DFT results

## HfO2(-111) (monoclinic, hydroxylated, 2.3 terminal OH + 2.3 bridging OH + 2.3 H2O per nm²), N atom (in C8H25N4Sn; bonded to 2 C and Sn; one of 2 alike) of reacted Sn(NMe2)4 (turned into C8H25N4Sn (with H from the slab, on Hf and O)), adsorption density 0.76 nm⁻²
PBEsol ΔSCF on r2SCAN+rVV10 geometries results
remark: its lab check passed, but had no case like this; other products may be lower
E_B(N 1s) (adsorbate-free surface E_vac = 0, calibrated to one experimental line): 402.64 eV